Computed values

crystal & space group & functional & result \\
\hline
CoCrFeGe & I-4m2 & r²SCAN & largest atomic moment 2.34 μB; size of the spin polarisation at Fermi level 0.0 %; lead of parallel spins over the best other order -26 meV per magnetic atom \\
FePdF5 & C2/c & r²SCAN & largest atomic moment 3.92 μB; magnetisation 0.00 T \\
Ba$_2$CoFe$_2$O$_7$ & P-42$_1$m & r²SCAN+U & largest atomic moment 3.58 μB; magnetisation 0.30 T; lead of parallel spins over the best other order -274 meV per magnetic atom \\
CoNiTi$_2$ & Fm-3m & r²SCAN & largest atomic moment 1.44 μB; magnetisation 0.05 T; size of the spin polarisation at Fermi level 3 %; lead of parallel spins over the best other order 56 meV per magnetic atom \\